First-principles data

Q: What does DFT (r2SCAN) give for V2Ru3Zn (space group P4/mmm)?
A: The inverse volume compressibility is 237 GPa.

Task: estimate the hybrid DFT (HSE06) result for SrSi(AsO$_4$)$_2$ (space group C2/m).
Answer: calculated energy band gap 5.56 eV

Q: What does DFT (r2SCAN) give for Sc6PtAl3 (space group P21/m)?
A: The Pt magnetic moment is 0.06 Bohr magnetons.

Q: What does GW (G0W0@r2SCAN) give for Ba3SbBO3 (space group P63/mmc)?
A: The calculated energy band gap is 2.98 eV.